r2SCAN gives the (102) facet of Mg2PdIn [#123] (Mg-terminated, with PdIn beneath) a directionally averaged tensile surface stress of 1.7 N/m.

r2SCAN gives the (111) facet of PuSn3 [#221] (PuSn3-terminated, with PuSn3 beneath) a directionally averaged tensile surface stress of 1.2 N/m.

r2SCAN gives the (100) facet of Mo3B2 [#127] (Mo-terminated, with B beneath) a directionally averaged tensile surface stress of 3.8 N/m.

r2SCAN predicts that the (001) surface of SrNi2Si [Pmmn] (ending in Sr over Ni2Si) has a directionally averaged tensile surface stress of 1.3 N/m.

r2SCAN predicts that the (110) facet of Zr3Cu [#123] (Zr3Cu-terminated, with Zr3Cu beneath) has a directionally averaged tensile surface stress of 1.8 N/m.

r2SCAN predicts that the (103) facet of Sr3W2N6 [#139] (Sr-terminated, with 2 N beneath) has a directionally averaged tensile surface stress of 2.2 N/m.

r2SCAN gives the (100) surface of Nb2Co21B6 [Fm-3m] (ending in half a plane of Nb over B) a directionally averaged tensile surface stress of 1.6 N/m.

r2SCAN gives the (131) facet of ZrSi2-type TiGe2 (TiGe-terminated, with 2 Ge beneath) a directionally averaged tensile surface stress of 2.9 N/m.

r2SCAN gives the (121) facet of orthorhombic GdNiO3 (terminated by 4 O, with O beneath) a directionally averaged tensile surface stress of 2.3 N/m.

r2SCAN predicts that the (001) surface of Cd2GeP4 [Pnma] (ending in 2 P over 2 Cd) has a directionally averaged tensile surface stress of 0.2 N/m.

r2SCAN predicts that the (011) surface of Hf3B4 [Immm] (ending in half a plane of Hf over Hf and B) has a directionally averaged tensile surface stress of 2.5 N/m.

r2SCAN gives the (310) facet of β-Zr [#229] (terminated by a half-occupied layer of Zr, with Zr beneath) a directionally averaged tensile surface stress of 0.9 N/m.

r2SCAN gives the (001) facet of perovskite SrIrO3 [#62] (terminated by a half-occupied layer of Sr2Ir2, with O beneath) a directionally averaged tensile surface stress of 0.3 N/m.

r2SCAN gives the (001) surface of Ba2NbO4 [I4/mmm] (ending in O over Ba) a directionally averaged tensile surface stress of 0.7 N/m.

r2SCAN gives the (111) facet of full-Heusler Ni2NbSn (terminated by a half-occupied layer of Sn, with Ni beneath) a directionally averaged tensile surface stress of 3.3 N/m.

r²SCAN+U predicts that the (010) surface of Ti3O5 [C2/m] (ending in Ti3O5 over Ti3O5) has a directionally averaged tensile surface stress of 1.2 N/m.

r²SCAN+rVV10 gives the (10-17) facet of TlTmSe2 [#166] (terminated by a half-occupied layer of Tl, with Se beneath) (remark: 4f levels left out) a directionally averaged tensile surface stress of 0.2 N/m.

r2SCAN predicts that the (112) facet of ordered Cd0.5Zn0.5S [#115] (S-terminated, with CdZn beneath) has a directionally averaged tensile surface stress of 0.1 N/m.

r²SCAN+rVV10 predicts that the (001) facet of BaSm2S4 [#62] (S-terminated, with S and Ba beneath) (remark: 4f levels left out) has a directionally averaged tensile surface stress of 0.8 N/m.

r2SCAN gives the (0001) surface of LaPdP [P63/mmc] (ending in half a plane of La over PdP) a directionally averaged tensile surface stress of 0.6 N/m.

r2SCAN gives the (101) facet of MoPt3Si4 [#62] (terminated by Pt (out of Pt2Si), with PtSi (out of Pt2Si) and Pt2Si2 beneath) a directionally averaged tensile surface stress of 1.5 N/m.

r2SCAN predicts that the (10-11) surface of C40 CrSi2 [P6222] (ending in half a plane of Si over Si) has a directionally averaged tensile surface stress of 3.4 N/m.

r²SCAN+rVV10 predicts that the (001) facet of Tl3SbS4 [#2] (Tl-terminated, with S beneath) has a directionally averaged tensile surface stress of 0.0 N/m.

r2SCAN predicts that the (101) facet of YRhSi [#62] (Y2Si-terminated, with Rh beneath) has a directionally averaged tensile surface stress of 1.4 N/m.

r2SCAN predicts that the (110) facet of Mg2ZnSeS2 [#36] (MgZnSeS-terminated, with Mg2S2 beneath) has a directionally averaged tensile surface stress of 0.2 N/m.

r2SCAN predicts that the (100) facet of ZrRuIrGa [#216] (terminated by a half-occupied layer of RuIr, with ZrGa beneath) has a directionally averaged tensile surface stress of 3.1 N/m.

r2SCAN predicts that the (001) facet of Ca2MgPt2 [#71] (Ca-terminated, with MgPt2 beneath) has a directionally averaged tensile surface stress of 1.4 N/m.

r2SCAN predicts that the (100) facet of AgSnO(AsO4) [#15] (O-terminated, with O and AgSnOAs beneath) has a directionally averaged tensile surface stress of 1.7 N/m.

r²SCAN+rVV10 gives the (001) facet of La5AuSe4 [#71] (terminated by a half-occupied layer of LaAu, with LaSe beneath) a directionally averaged tensile surface stress of 0.7 N/m.

r2SCAN predicts that the (10-11) facet of ZrCo3B2 [#191] (terminated by a half-occupied layer of Co, with B beneath) has a directionally averaged tensile surface stress of 3.3 N/m.

r2SCAN gives the (100) facet of Ta2As [#58] (terminated by a half-occupied layer of As, with TaAs beneath) a directionally averaged tensile surface stress of 2.2 N/m.

r2SCAN gives the (100) surface of C15 HfFe2 [Fd-3m] (ending in half a plane of Hf over 2 Fe) a directionally averaged tensile surface stress of 1.5 N/m.